- diamond cubic Si (Fd-3m), Al on Si's site next to a vacancy of Si, net spin 1 μB at charge 0 and 2 μB at charge -1: HISS (remark: the spin is unsure) configuration-coordinate difference ΔQ between the q = 0 and q = -1 equilibrium geometries 3.63 amu^½ Å, maximum atomic displacement between charge states 0 and -1 0.54 Å
- interstitial Ca in a bond-switching model of normal-density amorphous SiO2, charge +2, mean over cells: PBEsol on r2SCAN geometries (remark: not checked against measurements; the glass is a bond-switching model) Em for migration 10 Å away from the lowest-energy site 1.02 eV
- amorphous indium gallium zinc oxide with an atomic ratio of In:Ga:Zn = 3:1:2, O atom (bonded to 1 In and 2 Zn; 3.93 Å from the defect) at an O vacancy holding two H (charge 0; as two H on metals; the missing O was bonded to 4 In; nearest metals In at 1.9 Å, In at 2.2 Å, In at 2.4 Å, In at 2.4 Å and Ga at 3.4 Å): DFT (r2SCAN) (remark: such values missed their lab check; a learned potential made the glass) oxygen-17 quadrupolar coupling C_Q 4.23 MHz, EFG tensor asymmetry 0.60
- tetragonal P4mm BaTiO3(001) ferroelectric capacitor with Rh(001) electrodes under short-circuit boundary conditions, 17 cation planes thick, ending in BaO, fcc Rh strained to fit the film, abrupt single-domain model: r2SCAN+rVV10 (remark: not checked against measurements) Pz(E = 0) of the mid-film structure 37.4 μC/cm2, electric displacement at the centre of the film 38.0 μC/cm2, out-of-plane strain at the film center relative to bulk with the same in-plane lattice parameters 0.4 %, average out-of-plane polar off-centering of cations relative to anions in the bulk 0.14 Å